First-principles data

Calculations on monoclinic ordered MgHfZr0.5Ti0.5O5 (Cm) with GGA-PBE (remark: doubtful) yield a CBM effective mass of 5.72 m0. With GGA-PBEsol, we obtain for tetragonal CsPbBr2Cl (P4/mmm) a CBM effective mass of 0.20 m0. Calculations on an ultrathin sheet of monoclinic ordered InSe0.75S0.25 (Pm) (2 layers thick) with PBEsol+D3(BJ) yield a CBM effective mass of 0.16 m0. With GGA-PBE, we obtain for rhombohedral YLuSe2F2 (R-3m) a CBM effective mass of 0.52 m0. Calculations on cubic CsPbCl3 (Pm-3m) with PBE+D3(BJ) yield a CBM effective mass of 0.27 m0. With PBE+D3(BJ), we obtain for rhombohedral NaSbSeTe (R3m) a CBM effective mass of 0.15 m0. Calculations on a sheet of Ga4Se3S (Cm) (2 layers) with r2SCAN+D3(BJ) (remark: doubtful) yield a CBM effective mass of 0.33 m0. With GGA-PBEsol, we obtain for trigonal ordered Sn0.5Ge0.5TiO4 (P3) (remark: doubtful) a CBM effective mass of 1.99 m0.